Formula & System & Theory & Remark & Result \\
\hline
OH-terminated α-cristobalite SiO₂(101) with 4.9 single Si-OH groups per nm² & band of the bend of OH bonded to Si (mixed with the Si-O stretch of OH bonded to Si; motion of the slab's own bonds; the 3rd highest in wavenumber of 3 such; one mode per cell) at the reacting site before the step O-Ru(C5H5)(CO)2* + H2O → O-Ru(OH)(CO)2* + CpH (earlier: RuCpEt(CO)2 binds at O-H and loses Et as C2H6), simulation cell of 1.6 nm² & r²SCAN+rVV10 & such values missed their lab check in r2SCAN+rVV10 & harmonic wavenumber 878 cm-1 \\
clean Ru(0001) & band of the antisymmetric deformation of CH3 bonded to three Ru (2 modes per cell) at the reacting site after the step AlMe2(OiPr) → AlMe(OiPr)* + Me*, simulation cell of 1.0 nm² & r²SCAN+rVV10 & such values missed their lab check in r2SCAN+rVV10; the product may have lower forms & intensity-weighted centroid of the harmonic frequencies 1310 cm-1; harmonic band position after H → D exchange 952 cm-1 \\
amorphous InGaZnO₄ surface carrying 6.9 × 10¹⁴ OH/cm² & loss peak (mostly the wag of CH2 bonded to C and Zn) in the infrared difference spectrum (after less before, reacting groups only, field normal to the surface, 20 cm-1 line width) of the step O-H* + O-ZnEt* → (O)2Zn* + C2H6 (earlier: ZnEt2 binds at O-H and loses Et as C2H6), simulation cell of 1.2 nm² & r²SCAN+rVV10 & such values missed their lab check in r2SCAN+rVV10; one small patch, and a learned potential made the glass; the product may have lower forms & harmonic wavenumber 1192 cm-1 \\
β-Si3N4(0001) with 6.0 NH2 and 6.0 NH per nm² & band of the C-H stretch of CH2 bonded to two C (the lower in wavenumber of 2 such; one mode per cell) at the reacting site after the step Ru(chd)(CO)3 → Ru(chd)(CO)2* + CO (chd = 1,3-cyclohexadiene), 1.5 nm² cell & PBEsol & such values missed their lab check in r2SCAN+rVV10; the product may have lower forms & harmonic wavenumber 2895 cm-1 \\